First-principles data

rev-vdW-DF2 run on skutterudite PrRu4P12 finished: effective isotropic shear modulus μ = 102 GPa, orientation-averaged Young's modulus = 255 GPa, ν (polycrystalline) = 0.245, elastic stiffness coefficient c11 = 302 GPa, elastic stiffness coefficient c12 = 98.5 GPa, elastic stiffness coefficient c13 = 98.5 GPa